First-principles data

Crystal  Space group  Case  Functional  Result
BiSiTe3  R-3  antimony at the tellurium position, in the growth that favours it most  r²SCAN+rVV10 with HSE06 band edges  defect formation energy E^f for a mid-gap Fermi level 0.29 eV
LaMgSi2(0 0 1) surface  I4_1/amd  terminated by 2 Mg, with Si beneath  r2SCAN  workfunction 3.92 eV
betaII-Li2ZnSiO4(1 2 0) surface  -  Li-terminated, with O, Zn, half a plane of O and LiO beneath, from the bulk band edges  r2SCAN  ionization energy 6.26 eV
Sc2In4O9  P-3c1  fluorine at the oxygen position, site 12g at 0.04 0.36 0.92, in the growth that favours it most  r²SCAN with HSE06 band edges  formation energy at the VBM for charge state +1 -2.67 eV; formation energy at the VBM for charge state 0 1.31 eV